crystal; system; functional; remark; wavenumber of the soft transverse optical phonon polarised along a [1/cm]; soft TO mode frequency for E ∥ b [1/cm]; wavenumber of the soft transverse optical phonon polarised along c [1/cm]; Δε_soft/ε_ion along a; Δε_soft/ε_ion along b; soft-mode share of the c-axis lattice permittivity
BaTiO3 perovskite (2 Y_Ti + 1 O vacancy per 8 f.u.); lowest arrangement found, stress-free, space group P1, pseudocubic axes a ≤ b ≤ c; DFT-LDA; the same calculation in r2SCAN+rVV10 missed its lab check; 158; 272; 186; 0.07; 0.09; 0.10
anatase TiO2 with 2 Sc for Ti and 1 Mo for Ti in 8 formula units; lowest arrangement found, stress-free, space group Cm, the ideal anatase cell's axes a ≤ b; DFT-LDA; the same calculation in r2SCAN+rVV10 missed its lab check; 51; 57; 318; 0.19; 0.14; 0.18
rutile TiO2 supercell (8 formula units) with 1 Zr substituting for Ti; (110) film at +2% biaxial strain, space group Cm, the ideal rutile cell's axes a ≤ b; DFT-LDA; "the same calculation in r2SCAN+rVV10 missed its lab check; functionals disagree on how polar it is; for one orientation of the dopants; the cell is polar, so this may be a frozen ferroelectric's response; its symmetry isn't settled; r2SCAN+rVV10 missed a lab check of how strain shifts anatase's soft mode; undoped rutile TiO2 comes out much too soft"; 17; 17; 17; 0.79; 0.79; 0.88
Al-doped anatase TiO2 with 2 Al substituting for Ti and 1 oxygen vacancy per 12 formula units; lowest arrangement found, stress-free, space group C2/m, the ideal anatase cell's axes a ≤ b; GGA-PBEsol; the same calculation in r2SCAN+rVV10 missed its lab check; 159; 126; 327; 0.19; 0.26; 0.11
rutile-type TiO2; (101) film strained 50% of the way to the lattice of RuO2, space group P21/c, the ideal rutile cell's axes; DFT-LDA; "the same calculation in r2SCAN+rVV10 missed its lab check; r2SCAN+rVV10 missed a lab check of how strain shifts anatase's soft mode; undoped rutile TiO2 comes out much too soft"; 129; 146; 129; 0.70; 0.95; 0.37
RP-structured Ca2ZrO4; (001) film at -2% biaxial strain, space group Pbca, the ideal Ruddlesden-Popper cell's axes a ≤ b; DFT-LDA; "the same calculation in r2SCAN+rVV10 missed its lab check; r2SCAN+rVV10 missed a lab check of how strain shifts anatase's soft mode"; 83; 83; 83; 0.23; 0.23; 0.11
rutile-type TiO2; (110) film clamped to the lattice of WO2, space group Imma, the ideal rutile cell's axes a ≤ b; DFT-LDA; "the same calculation in r2SCAN+rVV10 missed its lab check; r2SCAN+rVV10 missed a lab check of how strain shifts anatase's soft mode; undoped rutile TiO2 comes out much too soft"; 202; 202; 147; 0.57; 0.57; 0.14
superlattice built from repeated rutile TiO2/ZrO2 (001) bilayers; 3 and 1 cation planes in turn, stress-free, space group Imma, the ideal rutile cell's axes a ≤ b; r2SCAN+rVV10; "this method missed its lab check; undoped rutile TiO2 comes out much too soft"; 178; 178; 62; 0.65; 0.65; 0.78